In on Si's site next to interstitial Cr in diamond cubic Si [Fd-3m] (charge 0, spin 5/2, about C3v symmetry, nucleus: Si with 3 Si at 2.33 to 2.37 Å, 1 In at 2.60 Å and 1 Cr at 2.81 Å, 2.81 Å from the atom with the most spin, mean of 3 alike) was studied in HSE06 hybrid DFT (remark: the isotropic part lacks core polarization), where its isotropic hyperfine interaction with the ²⁹Si nucleus equals -0.56 MHz and its b(²⁹Si) (A∥ = a + 2b) equals -1.36 MHz.

Vanadium (V, which isn't a vacancy) on Si's site next to interstitial F in 4H-SiC [P63mc] (4H polytype, charge +1, spin 1/2, on the quasi-cubic site of Si, about C1 symmetry, nucleus: Si with 4 C at 1.87 to 1.89 Å, 3.22 Å from the atom with the most spin) was studied in DD-PBE0 on HSE06 geometries (remark: the isotropic part lacks core polarization), where its isotropic hyperfine interaction with the ²⁹Si nucleus equals -9.03 MHz and its b(²⁹Si) (A∥ = a + 2b) equals -0.51 MHz.